First-principles data

r2SCAN+rVV10 gives AlGeS (No. 166) a mean Bader charge on aluminum atoms of 2.15 e, a mean Bader charge on germanium atoms of -0.58 e and a mean Bader charge on sulfur atoms of -1.57 e.

r2SCAN+U predicts that RbUGeO<sub>5</sub> (No. 15) has a mean Bader charge on rubidium atoms of 0.86 e, a mean Bader charge on uranium atoms of 2.92 e, a mean Bader charge on germanium atoms of 2.46 e and a mean Bader charge on oxygen atoms of -1.25 e.

r2SCAN+U gives monoclinic Rb2UI2Br4 (C2/m) a mean Bader charge on rubidium atoms of 0.88 e, a mean Bader charge on uranium atoms of 2.18 e, a mean Bader charge on iodine atoms of -0.64 e and a mean Bader charge on bromine atoms of -0.66 e.

r2SCAN gives NbNi<sub>6</sub>Ga intermetallic (No. 123) a mean Bader charge on niobium atoms of 1.29 e, a mean Bader charge on nickel atoms of -0.29 e and a mean Bader charge on gallium atoms of 0.43 e.

r2SCAN+rVV10 gives the cerium scandium bromide CeScBr<sub>5</sub> (No. 11) a mean Bader charge on cerium atoms of 1.78 e, a mean Bader charge on scandium atoms of 1.75 e and a mean Bader charge on bromine atoms of -0.71 e.

r2SCAN predicts that ZrNi<sub>6</sub>Zn<sub>6</sub> intermetallic (No. 71) has a mean Bader charge on zirconium atoms of 1.67 e, a mean Bader charge on nickel atoms of -0.37 e and a mean Bader charge on zinc atoms of 0.09 e.

r2SCAN predicts that Ca<sub>2</sub>IrCuGa intermetallic (No. 44) has a mean Bader charge on calcium atoms of 1.33 e, a mean Bader charge on iridium atoms of -1.81 e, a mean Bader charge on copper atoms of -0.62 e and a mean Bader charge on gallium atoms of -0.24 e.

r2SCAN predicts that LaCo2Ga2B (P4/mmm) has a mean Bader charge on lanthanum atoms of 1.43 e, a mean Bader charge on cobalt atoms of -0.22 e, a mean Bader charge on gallium atoms of -0.22 e and a mean Bader charge on boron atoms of -0.54 e.

r2SCAN+rVV10 predicts that the thallium strontium thorium chloride Tl<sub>2</sub>SrThCl<sub>8</sub> (No. 47) has a mean Bader charge on thallium atoms of 0.77 e, a mean Bader charge on strontium atoms of 1.66 e, a mean Bader charge on thorium atoms of 2.65 e and a mean Bader charge on chlorine atoms of -0.73 e.

r2SCAN+rVV10 predicts that the cesium mercury bromide CsHgBr<sub>3</sub> (No. 152) has a mean Bader charge on cesium atoms of 0.87 e, a mean Bader charge on mercury atoms of 0.71 e and a mean Bader charge on bromine atoms of -0.53 e.

r2SCAN gives AuSe2 (Pma2) a mean Bader charge on gold atoms of 0.11 e and a mean Bader charge on selenium atoms of -0.06 e.

r2SCAN gives RbPO<sub>3</sub> (rubidium metaphosphate) (No. 14) a mean Bader charge on rubidium atoms of 0.90 e, a mean Bader charge on phosphorus atoms of 3.84 e and a mean Bader charge on oxygen atoms of -1.58 e.